According to r²SCAN, orthorhombic Ga₃Rh₄Zn (space group Pmmm) has a per-atom electron population of the occupied Rh(4d) states of 8.5, a DOS-weighted average of E − EF over occupied Rh 4d states of -2.83 eV, a per-atom electron population of the occupied Zn(3d) states of 10, a DOS-weighted average of E − EF over occupied Zn 3d states of -7.33 eV, a per-atom electron population of the occupied Ga(4s) states of 1.0 and a DOS-weighted average of E − EF over occupied Ga 4s states of -7.96 eV.
At the r²SCAN+rVV10 level, monoclinic In₂Se₅Sn₂ (space group C2/m) shows a per-atom electron population of the occupied In(5s) states of 1.0, a mean energy of the filled indium 5s states measured from the valence band edge of -7.04 eV, a per-atom electron population of the occupied In(5p) states of 1.5, a per-atom electron population of the occupied Sn(5s) states of 1.9, a mean energy of the filled tin 5s states measured from the valence band edge of -6.04 eV and a per-atom electron population of the occupied Sn(5p) states of 1.7.
At the r²SCAN level, cubic strontium nitride hydride (space group Fd3̄m) shows a per-atom electron population of the occupied N(2p) states of 4.8, a mean energy of the filled nitrogen 2p states measured from the valence band edge of -0.35 eV, a per-atom electron population of the occupied H(1s) states of 1.6 and a mean energy of the filled hydrogen 1s states measured from the valence band edge of -3.14 eV.
According to r²SCAN, CaLaAu4 (space group I-4m2) has a per-atom electron population of the occupied La(5d) states of 2.2, a DOS-weighted average of E − EF over occupied La 5d states of -2.91 eV, a per-atom electron population of the occupied La(4f) states of 0.2, a DOS-weighted average of E − EF over occupied La 4f states of -2.78 eV, a per-atom electron population of the occupied Au(5d) states of 9.7 and a DOS-weighted average of E − EF over occupied Au 5d states of -4.67 eV.
At the r²SCAN level, tetragonal Ag₄CaIn₄ (space group I4/m) shows a per-atom electron population of the occupied Ag(4d) states of 9.8, a DOS-weighted average of E − EF over occupied Ag 4d states of -5.07 eV, a per-atom electron population of the occupied In(5s) states of 1.4, a DOS-weighted average of E − EF over occupied In 5s states of -5.09 eV, a per-atom electron population of the occupied In(5p) states of 2.2 and a DOS-weighted average of E − EF over occupied In 5p states of -2.98 eV.
According to r²SCAN+U+rVV10, monoclinic BaBr₆MnTl₂ (space group P2₁/c) has a per-atom electron population of the occupied Tl(6s) states of 2.0, a mean energy of the filled thallium 6s states measured from the valence band edge of -3.35 eV, a per-atom electron population of the occupied Tl(6p) states of 0.9, a per-atom electron population of the occupied Ba(5p) states of 6.0, a mean energy of the filled barium 5p states measured from the valence band edge of -11.66 eV and a per-atom electron population of the occupied Mn(3d) states of 5.2.
According to r²SCAN, monoclinic Fr₄O₁₇Pa₃Si₄ (space group C2/m) has a per-atom electron population of the occupied O(2p) states of 4.9 and a DOS-weighted average of E − EF over occupied O 2p states of -5.64 eV.
At the r²SCAN level, monoclinic magnesium niobate (space group P2₁/c) shows a per-atom electron population of the occupied Nb(4d) states of 2.5, a mean energy of the filled niobium 4d states measured from the valence band edge of -3.45 eV, a per-atom electron population of the occupied O(2p) states of 4.9 and a mean energy of the filled oxygen 2p states measured from the valence band edge of -2.07 eV.
According to r²SCAN+rVV10, tetragonal AsBiMg₂Rb₂ (space group P4mm) has a per-atom electron population of the occupied As(4s) states of 1.8, a mean energy of the filled arsenic 4s states measured from the valence band edge of -9.77 eV, a per-atom electron population of the occupied As(4p) states of 4.9 and a mean energy of the filled arsenic 4p states measured from the valence band edge of -1.70 eV.
According to r²SCAN, orthorhombic Al₃CuHf₂Ir₂Zr (space group Amm2) has a per-atom electron population of the occupied Cu(3d) states of 9.7, a DOS-weighted average of E − EF over occupied Cu 3d states of -4.22 eV, a per-atom electron population of the occupied Al(3p) states of 2.4 and a DOS-weighted average of E − EF over occupied Al 3p states of -3.40 eV.
At the r²SCAN level, Mg3Ag3Zn2 (space group Immm) shows a per-atom electron population of the occupied Ag(4d) states of 9.9, a DOS-weighted average of E − EF over occupied Ag 4d states of -5.54 eV, a per-atom electron population of the occupied Zn(3d) states of 10 and a DOS-weighted average of E − EF over occupied Zn 3d states of -7.76 eV.
At the r²SCAN+U level, triclinic Bi₂CuO₇V (space group P1̄) shows a per-atom electron population of the occupied Bi(6s) states of 1.8, a mean energy of the filled bismuth 6s states measured from the valence band edge of -8.06 eV, a per-atom electron population of the occupied Bi(6p) states of 1.2, a mean energy of the filled bismuth 6p states measured from the valence band edge of -3.84 eV, a per-atom electron population of the occupied Cu(3d) states of 9.1 and a mean energy of the filled copper 3d states measured from the valence band edge of -4.12 eV.
According to r²SCAN, monoclinic bismuth pyrotitanate (space group C2/m) has a per-atom electron population of the occupied Bi(6s) states of 1.7, a mean energy of the filled bismuth 6s states measured from the valence band edge of -8.10 eV, a per-atom electron population of the occupied Bi(6p) states of 1.3, a mean energy of the filled bismuth 6p states measured from the valence band edge of -3.94 eV, a per-atom electron population of the occupied Ti(3d) states of 2.0 and a mean energy of the filled titanium 3d states measured from the valence band edge of -3.18 eV.
According to r²SCAN, orthorhombic HfMoV (space group Imma) has a per-atom electron population of the occupied Hf(5d) states of 3.0, a DOS-weighted average of E − EF over occupied Hf 5d states of -1.36 eV, a per-atom electron population of the occupied V(3d) states of 3.9, a DOS-weighted average of E − EF over occupied V 3d states of -1.20 eV, a per-atom electron population of the occupied Mo(4d) states of 5.4 and a DOS-weighted average of E − EF over occupied Mo 4d states of -1.95 eV.
At the r²SCAN+U level, orthorhombic CaFeLaO₄ (space group C222₁) shows a per-atom electron population of the occupied O(2p) states of 5.1 and a mean energy of the filled oxygen 2p states measured from the valence band edge of -2.54 eV.
At the r²SCAN+rVV10 level, monoclinic Ba₂GeTe₅ (space group Cm) shows a per-atom electron population of the occupied Ba(5p) states of 6.0, a mean energy of the filled barium 5p states measured from the valence band edge of -13.85 eV, a per-atom electron population of the occupied Ge(4s) states of 1.5, a mean energy of the filled germanium 4s states measured from the valence band edge of -9.33 eV, a per-atom electron population of the occupied Ge(4p) states of 2.6 and a per-atom electron population of the occupied Te(5s) states of 1.9.
At the r²SCAN+rVV10 level, Au4InBi2Sb (space group I4/mmm) shows a per-atom electron population of the occupied Sb(5p) states of 3.4 and a DOS-weighted average of E − EF over occupied Sb 5p states of -3.26 eV.
At the r²SCAN+rVV10 level, orthorhombic AgBr₅Cs₂Sn (space group Cmc2₁) shows a per-atom electron population of the occupied Cs(5p) states of 6.0, a mean energy of the filled cesium 5p states measured from the valence band edge of -7.20 eV, a per-atom electron population of the occupied Ag(4d) states of 9.9, a mean energy of the filled silver 4d states measured from the valence band edge of -2.04 eV, a per-atom electron population of the occupied Sn(5s) states of 2.0 and a mean energy of the filled tin 5s states measured from the valence band edge of -4.92 eV.
According to r²SCAN+rVV10, orthorhombic CoISe (space group Pmmn) has a per-atom electron population of the occupied Co(3d) states of 7.8, a DOS-weighted average of E − EF over occupied Co 3d states of -1.71 eV, a per-atom electron population of the occupied Se(4p) states of 4.3, a DOS-weighted average of E − EF over occupied Se 4p states of -3.92 eV, a per-atom electron population of the occupied I(5p) states of 5.2 and a DOS-weighted average of E − EF over occupied I 5p states of -2.79 eV.
At the r²SCAN+U+rVV10 level, monoclinic MnF₃·3H₂O (space group P2₁/c) shows a per-atom electron population of the occupied Mn(3d) states of 4.8, a mean energy of the filled manganese 3d states measured from the valence band edge of -3.77 eV, a per-atom electron population of the occupied O(2p) states of 5.1, a mean energy of the filled oxygen 2p states measured from the valence band edge of -4.44 eV, a per-atom electron population of the occupied H(1s) states of 0.3 and a mean energy of the filled hydrogen 1s states measured from the valence band edge of -7.54 eV.
According to r²SCAN, orthorhombic Au₆LaPd₆ (space group Immm) has a per-atom electron population of the occupied Au(5d) states of 9.7 and a DOS-weighted average of E − EF over occupied Au 5d states of -4.09 eV.
According to r²SCAN, tetragonal AsPSc₂ (space group P4/mmm) has a per-atom electron population of the occupied Sc(3d) states of 1.8, a per-atom electron population of the occupied As(4s) states of 1.6, a DOS-weighted average of E − EF over occupied As 4s states of -10.76 eV, a per-atom electron population of the occupied As(4p) states of 4.1, a DOS-weighted average of E − EF over occupied As 4p states of -2.64 eV and a per-atom electron population of the occupied P(3p) states of 4.1.
According to r²SCAN, cubic Fe₄GaNb (space group F4̄3m) has a per-atom electron population of the occupied Ga(4p) states of 2.7 and a DOS-weighted average of E − EF over occupied Ga 4p states of -3.74 eV.
According to r²SCAN, monoclinic AgAuCs₄F (space group P2₁/m) has a per-atom electron population of the occupied F(2p) states of 5.9 and a DOS-weighted average of E − EF over occupied F 2p states of -5.58 eV.